rhombohedral Mn2SbPSe6 (No. 146)
functional: GGA-PBEsol
D(E) averaged from about 0.2 eV below to about 0.2 eV above EF: 0.339 states/eV per atom
spin polarisation near the Fermi level: 99.00 %
highest spin moment of any atom: 4.064 μB

WGeSi, (110)-oriented film, thickness ≈ 12 Å
functional: GGA-PBEsol
D(E) averaged from about 0.2 eV below to about 0.2 eV above EF: 0.632 states/eV per atom

hexagonal CoRh (11-20) surface (No. 187), 8.0 Å thick film
functional: GGA-PBE
D(E) averaged from about 0.2 eV below to about 0.2 eV above EF: 1.347 states/eV per atom
spin polarisation near the Fermi level: -35.17 %
highest spin moment of any atom: 2.138 μB

B2 nickel monoaluminide (110) surface (No. 221), 10.2 Å thick film
functional: GGA-PBE
D(E) averaged from about 0.2 eV below to about 0.2 eV above EF: 0.505 states/eV per atom

tetragonal Mn2SeTe (No. 99), 2D form, layer number N = 1
functional: rev-vdW-DF2
D(E) averaged from about 0.2 eV below to about 0.2 eV above EF: 0.602 states/eV per atom
spin polarisation near the Fermi level: 45.50 %
highest spin moment of any atom: 1.529 μB

monoclinic Pt4GeSi (100) surface (No. 12), 13.3 Å thick film
functional: LDA
D(E) averaged from about 0.2 eV below to about 0.2 eV above EF: 0.262 states/eV per atom

orthorhombic SnIn (010) surface (No. 67), 6.9 Å thick film
functional: GGA-PBE
remark: doubtful
D(E) averaged from about 0.2 eV below to about 0.2 eV above EF: 0.434 states/eV per atom

orthorhombic titanium monosilicide (010) surface (No. 65), 8.2 Å thick film
functional: GGA-PBEsol
D(E) averaged from about 0.2 eV below to about 0.2 eV above EF: 0.858 states/eV per atom

In (Im-3m)
functional: GGA-PBE
D(E) averaged from about 0.2 eV below to about 0.2 eV above EF: 0.472 states/eV per atom
mean magnitude of the group velocity on the Fermi surface: 14.64 10⁵ m/s

hexagonal Nb5TaN6 (10-10) surface (No. 189), 4.4 Å thick film
functional: GGA-PBE
D(E) averaged from about 0.2 eV below to about 0.2 eV above EF: 0.884 states/eV per atom

NiAg, (110) film, about 8 Å thick
functional: GGA-PBE
D(E) averaged from about 0.2 eV below to about 0.2 eV above EF: 1.402 states/eV per atom
spin polarisation near the Fermi level: -72.20 %
highest spin moment of any atom: 0.489 μB

hexagonal Hg2Na (10-10) surface (No. 191), 13.5 Å thick film
functional: PW91
D(E) averaged from about 0.2 eV below to about 0.2 eV above EF: 0.378 states/eV per atom